Within r2SCAN+rVV10, strontium-doped HfO₂, antipolar orthorhombic phase (Pbca), 3.12% of cation sites doped, 1.56% of oxygen sites vacant as compensation (εxx = εyy = -1% referred to the polar phase's (001) plane, this phase's own lowest-energy orientation, one SQS realization, Hf₃₁SrO₆₃) is found to have a volume/cation of 32.89 Å^3 and a σ∥ (mean in-plane stress, tensile positive) of -3.2 GPa. Within r2SCAN+rVV10, polar orthorhombic HfO₂ (space group Pca2₁) ((001) layer, -1% biaxial strain, lowest polarization-inversion path found with no constraint on the path, 32 formula units) is found to have a transition-state volume per cation of 32.74 Å^3 and a computed band gap (at the transition state) of 5.06 eV. wurtzite GaN with Zn on 25% of the cation sites and W on 8.33% of the cation sites (stress-free, one quasi-random Ga32Zn12W4N48 cell) was studied in r2SCAN+rVV10, where its volume/cation equals 23.46 Å^3, its c/a ratio equals 1.621 and its mean internal coordinate u equals 0.3758. polar orthorhombic ZrO₂ (space group 29) with cation-site Mg at 3.12% and compensating O vacancies on 1.56% of the O sublattice (zero stress, single Zr₃₁MgO₆₃ SQS, homogeneous polarization switching via Pbcm, O ions crossing the cation planes) was studied in r2SCAN+rVV10, where its transition-state volume per cation equals 33.15 Å^3 and its computed band gap (at the transition state) equals 3.79 eV. Within r2SCAN+rVV10, wurtzite GaN carrying Be on the cation sublattice at 2.08% site occupancy and O on the anion sublattice at 2.08% site occupancy (zero pressure, single Ga₄₇BeN₄₇O SQS realization, uniform (no nucleation or domain walls) switching through the layered hexagonal structure) is found to have a transition-state volume per cation of 22.14 Å^3, a lattice parameter ratio c/a of the transition-state structure of 1.437 and a computed band gap (at the transition state) of 1.91 eV. Within r2SCAN+rVV10, Pb-doped tetragonal (P42/nmc) Hf₀.₅Zr₀.₅O₂ with Pb on 6.25% of cation sites and compensating vacancies on 3.12% of O sites (unstressed, disorder represented by a single Hf₁₅Zr₁₅Pb₂O₆₂ quasirandom cell) (remark: the tetragonal cell is distorted, and is tetragonal only on average) is found to have a volume/cation of 33.94 Å^3. Within r2SCAN+rVV10, polar orthorhombic (Pca21) ZrO2 with N on 3.12% of the anion sites and F on 3.12% of the anion sites (unstrained Zr₃₂O₆₀N₂F₂ supercell) is found to have a volume/cation of 34.06 Å^3 and a mean displacement of the anions along the polar axis from the cubic fluorite positions of 0.284 Å. Within r2SCAN+rVV10, polar orthorhombic (Pca21) HfO2 with Mg on 3.12% of the cation sites and compensating vacancies on 1.56% of the O sites ((001) film at +1% biaxial strain, one quasi-random Hf31MgO63 cell) is found to have a volume/cation of 33.57 Å^3, a mean displacement of the anions along the polar axis from the cubic fluorite positions of 0.264 Å and a σ∥ (mean in-plane stress, tensile positive) of 4.5 GPa. wurtzite GaN with Gd on 8.33% of the cation sites (stress-free, one quasi-random Ga44Gd4N48 cell, uniform polarization reversal through the layered hexagonal structure) was studied in r2SCAN+rVV10 (remark: 4f levels left out), where its transition-state volume per cation equals 23.23 Å^3, its lattice parameter ratio c/a of the transition-state structure equals 1.406 and its computed band gap (at the transition state) equals 1.72 eV. Within r2SCAN+rVV10, polar orthorhombic (Pca21) HfO2 with Cd on 9.38% of the cation sites and compensating vacancies on 4.69% of the O sites (stress-free, one quasi-random Hf29Cd3O61 cell, lowest unconstrained path found for polarization reversal in 32 formula units) (remark: the saddle is unconfirmed) is found to have a transition-state volume per cation of 33.35 Å^3 and a computed band gap (at the transition state) of 3.65 eV. rs-AlN with 4.17 cation% Ca and 4.17 cation% Zr (unstressed, disorder represented by a single Al₄₄Ca₂Zr₂N₄₈ quasirandom cell) was studied in r2SCAN+rVV10, where its volume/cation equals 17.34 Å^3. Pbca-Hf₀.₅Zr₀.₅O₂ (antipolar orthorhombic polymorph) (εxx = εyy = -3% referred to the polar phase's (111) plane, this phase's own lowest-energy orientation, one SQS realization, Hf₁₆Zr₁₆O₆₄) was studied in r2SCAN+rVV10, where its volume/cation equals 32.17 Å^3 and its σ∥ (mean in-plane stress, tensile positive) equals -13.2 GPa.